Simulation summary

sodium yttrium bromide (Na<sub>3</sub>YBr<sub>6</sub>) [#14] by r2SCAN → net spin moment 0.0 Bohr magnetons per atom
B2 Ce1 Ru1 [#62] by r2SCAN → bulk modulus B 190 GPa
Sn3Ge [P-4m2] by r2SCAN → shear modulus 29 GPa, Young's modulus (Y) 73 GPa
TaB [Cmcm], (111) surface by r2SCAN → E<sub>vac</sub> − E<sub>F</sub> 4.3 eV; vs experiment: TaB (Cmcm): work function 2.89 eV
hexagonal chromium disilicide by r2SCAN → theoretical density 5.17 g/cm^3, energy relative to the most stable decomposition products 21 meV per atom, cohesive energy per atom 4.51 eV/atom; vs experiment: density 4910 kg/m³ (C40)
Ge1 Sb1 Se1 [#12] by r²SCAN+rVV10 → volume per atom 28 Å³/atom
LiMn4N4 [I4/m] by PBEsol+DMFT at 600 K, paramagnetic → largest DMFT instantaneous local moment m<sub>inst</sub> along the spin quantisation axis 3.23 μB, maximum persistent local moment μ<sub>loc</sub> (one Cartesian component, paramagnetic DMFT) 2.80 μB, charge gap of the paramagnetic DMFT solution 0.0 eV
CsYBeTe3 [Cmcm] by HSE06 → computed minimum vertical gap between the valence and conduction bands 2.11 eV, computed E<sub>gap</sub> with SO coupling 1.77 eV
SmCr4Al8 [I4/mmm] by r2SCAN → theoretical density 4.47 g/cm^3, energy relative to the most stable decomposition products -1 meV per atom, N(E<sub>F</sub>) 0.27 per eV per atom
Hf2AlB6 [P6/mmm] by r2SCAN → theoretical density 8.77 g/cm^3, energy relative to the most stable decomposition products 62 meV per atom, cohesive energy per atom 6.61 eV/atom, N(E<sub>F</sub>) 0.13 per eV per atom
C4 Ni1 Sc3 [#71], (112) face, ISPIN = 1 by r2SCAN → E<sub>vac</sub> − E<sub>F</sub> 3.4 eV
chalcopyrite magnesium silicon phosphide by PBEsol-1/2 → difference between the minimum direct gap and the fundamental gap in PBEsol-1/2 0.00 eV